Task: estimate the r²SCAN shifted to the HSE06 gap result for MgTiO3 (magnesium metatitanate) in P-1.
Answer: 589 nm refractive index for polarization 35° off the c-axis 1.73, index of refraction at 589 nm along a principal axis tilted 46° from b 1.82 and index of refraction at 589 nm along a principal axis tilted 45° from b 1.92

Task: estimate the r²SCAN result for Ag2 Al1 Ca3 in P4/mmm.
Answer: real part of the dielectric constant at a wavelength of 633 nm -5.9 and imaginary part of the dielectric function at 633 nm 7.9